[r²SCAN+D3(BJ)-ATM] orthorhombic ordered In0.25Al0.75N in #25: εs = 9
[r2SCAN] trigonal potassium hexahydridosilicate: εs = 7
[r2SCAN] tetragonal K2MgGeS4 in #121: εs = 7
[r2SCAN] tetragonal BeTlAlSe4 in #82 (remark: doubtful): εs = 12
[r2SCAN] triclinic ordered CsGeTe0.5Se0.5S2 in #1: εs = 7
[PBEsol] LiHfPtIn in F-43m: εs = 24
[PBEsol] Rb2NaIrCl6 in I4/m: εs = 7
[PBEsol] orthorhombic ordered K0.5Rb0.5NaCdTe2 in #21 (remark: doubtful): εs = 16